Calculated properties

- Cd3Hg2Te5 in Imm2: PET-OMat-S (machine-learned potential) volume 36.6 Å³/atom
- SrAg2Zn in No. 166: r²SCAN+SOC volume 24.2 Å³/atom
- Mg3CdTa4Cu16 in No. 215: PET-OMAD-S (machine-learned potential) volume 13.4 Å³/atom
- RuB in P-6m2: HISS volume 9.7 Å³/atom